Computed values

| compound | symmetry | functional | formation energy referenced to the Pm-3m phases of Na3TeF and Li3TeF [meV/atom] |
|---|---|---|---|
| NaLi5Te2F2 | I4/mmm | r²SCAN | 23.17 |